formula & space group & case & method & remark & result \\
\hline
gaseous GaMe2(iPr-amd) & - & name: (N,N'-diisopropylacetamidinato)dimethylgallium & binary-encounter-Bethe (BEB) theory on G0W0 levels//ωB97X-D3(BJ) & not checked against measurements & total electron-impact ionization cross section at 50 eV 34.9 Å²; total electron-impact ionization cross section at 70 eV 36.9 Å²; total electron-impact ionization cross section at 100 eV 35.9 Å²; total electron-impact ionization cross section at 200 eV 28.7 Å²; total electron-impact ionization cross section at 500 eV 17.0 Å²; total electron-impact ionization cross section at 1000 eV 10.4 Å² \\
α-cristobalite SiO2(101) with 4.9 F per nm² & - & ligand transfer F* + CH3COOH → CH3COO* + HF, which hands CH3COO to a top Si atom (originally bonded to 3 O and 1 F), 1.63 nm² cell & r²SCAN+rVV10 & not checked against measurements & adsorption energy before reaction (negative if bound) -0.54 eV; reaction energy (from the separated reactants to the separated products) 0.50 eV; reaction energy (from the separated reactants to the adsorbed products, before desorption) -0.07 eV; desorption energy of the gaseous product 0.57 eV \\
alpha-GeSe & Pnma & Pd on Ge's site & HSE06 & - & zero phonon line (electron capture at charge 0) 0.76 eV; relaxation energy (electron capture at charge 0) 0.23 eV; mean phonon energy (electron capture at charge 0) 21 meV; lower bound on the Huang Rhys factor (electron capture at charge 0) 10.6; classical barrier to nonradiative capture (electron capture at charge 0) 0.31 eV; emission peak if radiative (electron capture at charge 0) 0.53 eV \\
alpha-Al2O3 & R-3c & W on Al's site, net spin 3 μB at charge 0 and 2 μB at charge -1 & HSE06 & a lower electronic state was found; a lower state was found; such barriers missed their lab check, and real ones can be far lower & classical capture barrier from the configuration-coordinate curves (electron capture at charge 0) 0.01 eV; Marcus capture barrier (electron capture at charge 0) 0.02 eV \\
4H-SiC & P63mc & Si on C's site next to Ti on Si's site, 4H polytype, charge +1, spin 1/2, on the quasi-cubic site of C and the quasi-cubic site of Si, about C3v symmetry, nucleus: Ti with 4 C at 1.97 to 2.16 Å and 4 Si at 2.49 to 2.57 Å, part of the defect, 2.49 Å from the atom with the most spin & HSE06 & transition-metal guests' couplings missed their lab check; much of the isotropic part may be the PAW potential's error; the orbital term is left out, and may be large & principal ⁴⁷Ti hyperfine value (smallest in size) -7.78 MHz; principal ⁴⁷Ti hyperfine value (middle in size) 11.5 MHz; principal ⁴⁷Ti hyperfine value (largest in size) 11.5 MHz; core-polarization part of the isotropic ⁴⁷Ti hyperfine coupling 9.42 MHz \\
hafnon (hafnium(IV) silicate) & - & Ge-on-Hf substitution (Ge_Hf), total magnetic moment 1 μB for q = +1 and 0 μB for q = 0 & HSE06 + one-dimensional multiphonon theory & from an extrapolated curve; other routes probably dominate; such values missed their lab check badly, and real capture can be far faster & direct multiphonon capture cross-section at 300 K (hole capture at charge 0) 3e-18 cm²; direct multiphonon capture cross-section at 150 K (hole capture at charge 0) 3.5e-18 cm²; direct multiphonon capture cross-section at 450 K (hole capture at charge 0) 2.9e-18 cm²; direct multiphonon capture coefficient at 300 K (hole capture at charge 0) 1.9e-11 cm³/s; activation energy of the capture cross-section near 300 K (hole capture at charge 0) 0.00 eV \\
bare anatase TiO2(101) & - & O atom (bonded to H and C, and to Ti of the surface) of intact adsorbed EtOH, coverage 0.86 per nm² & HSE06 ΔSCF on r²SCAN+rVV10 geometries & - & core-level O 1s binding energy (from the vacuum level of the adsorbate-free surface, calibrated to one measured line) 538.92 eV; core-level O 1s binding-energy shift (relative to the substrate's own line) 3.28 eV \\
wurtzite aluminium nitride & - & P-on-Al substitution (P_Al), total magnetic moment 0 μB for q = 0 and 1 μB for q = -1 & HISS & one charge is never the lowest (negative U) & mass-weighted displacement ΔQ between the charge states (0/-1) 3.34 amu^½ Å; largest displacement of an atom between the charge states (0/-1) 0.50 Å \\
NH₂NH on Ru(101̄5) with 2.2 TMM nm⁻² preadsorbed & - & 1.35 nm² cell, tmm: trimethylenemethane & rev-vdW-DF2 & this method missed its lab check on clean surfaces; the layer rearranges into a lower form than its reference; the search may have missed a lower arrangement of the layer & formation energy (against NH3(g) and H2(g)) 0.23 eV; change in adsorption energy from the clean surface (positive if weaker) 0.29 eV \\
Ge(100)-(2×1), with one I on each dimer atom & - & etch step (*Ge)2(*GeI)GeI + H(g) → Ge-H-Ge, with the radical bridging the two atoms whose bond has parted (H• breaking the Ge-Ge dimer bond), 1.28 nm² cell & r²SCAN+rVV10 & not checked against measurements; other bonds change too; the product isn't quite the equation's & reaction energy (from the separated reactants to the product, at the best site found) -1.28 eV \\
single Ag atom adsorbed on Si(111) with a monolayer of Cl (one atop each top-layer Si atom) & - & - & transition-state theory on PBEsol with r²SCAN+rVV10's prefactor & the same calculation in r2SCAN+rVV10 missed its lab check on barriers; only a scale, as the barrier is under 3 kT & rate per path of hopping in the easiest direction (250 °C) 9.4e+10 s⁻¹; rate per path of hopping in the easiest direction (400 °C) 1.8e+11 s⁻¹ \\
Ti(C6H6)2 adsorbed on Si-terminated C54-TiSi2(111) precovered with 17.6 Ti per nm² & - & 1.82 nm² cell & rev-vdW-DF2 & it may split as it lands & net Bader charge on the adsorbate -2.51 e; work function change on adsorption -0.26 eV; highest harmonic wavenumber of the adsorbate 3098 cm-1 \\
polar o-HfO₂ with 6.25% of the cations replaced by In and 1.56% of the O sites left vacant as compensation & - & (111) film, equibiaxial strain 0%, one SQS realization (Hf₃₀In₂O₆₃), lowest unconstrained path found for polarization switching in 32 f.u. & HSE06 on r²SCAN+rVV10 geometries & - & calculated band gap (at the transition state) 5.22 eV \\
amorphous In-Ga-Zn oxide (In:Ga:Zn = 3:1:1) & - & O atom (neighbours Zn at 1.99 Å (which has 4 O), In at 2.15 Å (5 O), In at 2.15 Å (5 O), In at 2.17 Å (6 O); 2.56 Å from the defect) at an O vacancy (charge 0; the missing O was bonded to 4 In; nearest metals In at 1.8 Å, In at 2.1 Å, In at 2.4 Å, In at 2.6 Å and In at 3.8 Å), 1 eV broadening, energy scale calibrated to ZnO's measured peak & LAK with a full core hole on r²SCAN geometries & not checked against measurements; a learned potential made the glass & peak cross-section of the O K-edge absorption (1st of 2 peaks) 0.68 Mb; peak cross-section of the O K-edge absorption (2nd of 2 peaks) 0.97 Mb \\
zincblende aluminium arsenide & F4̄3m & As vacancy defect (Vac_As), total magnetic moment 1 μB for q = +2 and 0 μB for q = +1 & HSE06 & one charge is never the lowest (negative U) & mass-weighted displacement ΔQ between the charge states (+2/+1) 4.55 amu^½ Å; largest displacement of an atom between the charge states (+2/+1) 0.37 Å \\
interstitial H in the near-interface region of the Al₂SiO₅/GaN(0001) system & - & 2.4 Å into the GaN from interface 2, the N face, (000-1), of GaN against Al2SiO5, bonded to 1 Ga + 1 N at charge +1, bonded to 2 Ga at charge -1 & HISS & one site in one model; the same calculation in HSE06 missed its lab check & effective correlation energy U (charge 0) -3.08 eV \\